We ran LDA on a two-dimensional structure of ordered Bi₂Se₂.₅Te₀.₅ (space group C2/m, monoclinic) (1 layer) (remark: doubtful: it includes the strain energy of another functional's geometry) and found that its formation energy is -0.27 eV per atom. We ran PBEsol on ThRu₂Ge₂ (thorium ruthenium germanide) (space group I4/mmm, tetragonal) and found that its density of states within about 0.4 eV of the Fermi level is 0.487 states/eV per atom. We ran r²SCAN on TiW3Ge8 (space group Pm) and found that its density of states within about 0.4 eV of the Fermi level is 0.310 states/eV per atom. When the β′-ZnCu(110) surface (4.2 Å film) is calculated with LDA, the work function is 4.71 eV. We ran r²SCAN on ordered Sn₀.₅Ge₀.₅O₂ (space group Cmmm, orthorhombic) (remark: doubtful: it includes the strain energy of another functional's geometry) and found that its formation energy is -1.78 eV per atom. We ran MACE-MPA-0 (machine-learned potential) on the ThCr2Si2-type Rh₂BaAs₂(101) surface (3.8 Å film) and found that its surface energy is 0.81 J/m². When the (001) surface of Ti-Ag compound Ti₂Ag (space group I4/mmm, tetragonal) (17.9 Å film) is calculated with LDA, the work function is 4.27 eV. We ran rSCAN on a two-dimensional structure of MoTe₂ (molybdenum telluride) and found that its work function is 4.64 eV. When the BPS₄(100) surface (space group I4̄, tetragonal) (5.3 Å film) is calculated with PBEsol, the ionization energy is 5.89 eV. When the (100) surface of MnGaGe (manganese gallium germanide) (space group P4/nmm, tetragonal) (9.9 Å film) is calculated with r²SCAN, the magnetic moment is 0.99 μB per atom. We ran PET-MAD-S 1.6+D3(BJ) (machine-learned potential) on the zinc-blende InP(110) surface (4.2 Å film) and found that its surface energy is 0.72 J/m². In the lab, it shows a surface energy of 0.86 J/m² ((110) face, fracture surface energy). We ran GFN1-xTB (tight binding) on Si₂GeC (space group P4̄m2, tetragonal) and found that its volume is 16.3 Å³ per atom. When MgCdZnS₃ (magnesium cadmium zinc sulfide) (space group C222₁, orthorhombic) is calculated with r²SCAN (remark: doubtful: it includes the strain energy of another functional's geometry), the energy of mixing from Cd2ZnS3 and Mg2ZnS3 in the I-4m2 structure is -1.050 meV/atom. We ran SevenNet-l3i5 (machine-learned potential) on PdNiSi₂ (palladium nickel silicide) (space group P2₁/m, monoclinic) and found that its shear modulus (Hill average) is 33.73 GPa and its Young's modulus (Hill average) is 94.41 GPa. We ran PBE on Cl substituting for O (next to 1 Cu) in Cu2InGaO4 (space group P-3m1) (25% Cl) and found that its lattice constant a is 3.221 Å, its lattice constant c is 13.19 Å, its mean distance from the doped site to its nearest neighbour is 2.117 Å and its change in volume per atom is 15.74 %. When the cubic TaC(001) surface (11.2 Å film) is calculated with PBEsol, the calculated band gap is 0.00 eV. We ran PBEsol on the (110) surface of CoNiCdGe (cobalt nickel cadmium germanide) (space group P4mm, tetragonal) (8.0 Å film) and found that its calculated band gap is 0.00 eV. We ran BLYP on HfTeHF (space group Pmmm, orthorhombic) and found that its density of states within about 0.4 eV of the Fermi level is 0.194 states/eV per atom. When MoReS₄ (molybdenum rhenium sulfide) (space group Pm, monoclinic) is calculated with PBE+D3(BJ), the volume is 17.0 Å³ per atom. When LuInAl₂O₆ (lutetium indium aluminum oxide) (space group R3, rhombohedral) is calculated with PBEsol, the volume is 10.2 Å³ per atom. When the (010) surface of WNbO₄ (tungsten niobium oxide) (space group Cmmm, orthorhombic) (3.5 Å film) is calculated with optB88-vdW, the work function is 5.18 eV. We ran r²SCAN on a neutral Al-on-P antisite (site 1 of 4) in In4AlAsP4 (space group Cm) (30-atom cell) and found that its mean outward shift of the defect site's first shell of neighbours is 0.113 Å and its largest shift of a host atom is 0.150 Å. We ran PBE on TiHfCN (space group P4/mmm) and found that its density of states within about 0.4 eV of the Fermi level is 0.284 states/eV per atom. We ran rVV10 on neutral V_Mo (site 3 of 3) in ordered W₀.₂₅Mo₀.₇₅S₀.₇₅Te₁.₂₅ (space group Cm, monoclinic) (24-atom cell, from the pure elements) and found that its formation energy is 4.01 eV.